With BEEF-vdW, we obtain for a substitutional Ir impurity at the Fe site (Ir$_\text{Fe}$) in Ga$_{3}$Fe (space group P4$_{2}$/mnm) (1 out of 8) a calculated maximum gap around the Fermi energy of 0.369 eV and a calculated E$_{LUMO}$ − E$_{HOMO}$ of 0.000 eV.
Calculations on the (110) surface plane of ZrTl$_{4}$Te$_{4}$ (space group C2/m) (thickness t = 4.0 Å) with GGA-PBEsol yield a calculated smallest direct gap of 0.477 eV.
With vdW-DF3-opt2, we obtain for the (110) surface plane of NbHf$_{2}$Ge (space group P4/mmm) (thickness t = 7.4 Å) a calculated E$_{gap}$ of 0.00 eV.
With GGA-PBEsol, we obtain for a substitutional Cu impurity at the Co site (Cu$_\text{Co}$) in Co$_{4}$FeTi (space group F$\bar{4}$3m) (1 out of 16) (remark: doubtful) an average DOS within approximately ±0.4 eV of the Fermi level of 1.187 states/eV per atom, a spin polarization near the Fermi level of -56.84 %, a net spin magnetisation per cell of 27.67 Bohr magnetons and a maximum local spin moment of 2.761 Bohr magnetons.
Calculations on a neutral Ga vacancy defect (Vac$_\text{Ga}$) (site 3 of 3) in Ga$_{3}$In$_{4}$As$_{7}$ (space group P1) (supercell size: 28 atoms, reference: pure elements) with HSE yield an energy of formation of 4.25 eV.
With GGA-PBEsol, we obtain for I substituting for Po in FrYPo2 (space group P63/mmc) (6.25% I) (remark: doubtful) a net spin magnetisation per cell of 0.315 Bohr magnetons and a maximum local spin moment of 0.034 Bohr magnetons.
Calculations on the (110) surface plane of SnAgYTe$_{3}$ (space group P2$_{1}$/m) (thickness t = 7.6 Å) with HISS+SOC yield an EA of 3.76 eV.
With GGA-PBEsol, we obtain for Au$_{2}$SrGe$_{2}$ (space group Cmme) an average DOS within approximately ±0.4 eV of the Fermi level of 0.393 states/eV per atom.
Calculations on the (001) surface plane of IrBa$_{2}$O$_{3}$ (space group Immm) (thickness t = 13.3 Å) with HSE03 yield an average DOS within approximately ±0.2 eV of the Fermi level of 0.251 states/eV per atom.
Calculations on a neutral S vacancy (site 4 of 4) in Cd4ZnS4Te (space group Imm2) (30-atom cell) with r²SCAN yield a mean outward displacement of first-shell atoms from the defect site of -0.184 Å and a max. displacement of host atoms of 0.734 Å.
With optB88-vdW, we obtain for Mg5Zr2Ta2 (space group Immm) an average DOS within approximately ±0.4 eV of the Fermi level of 0.700 states/eV per atom.
Calculations on the (10$\bar{1}$0) surface plane of Sc$_{3}$AsS$_{2}$ (space group P$\bar{3}$m1) (thickness t = 12.9 Å) with HSE yield a calculated E$_{gap}$ of 0.00 eV.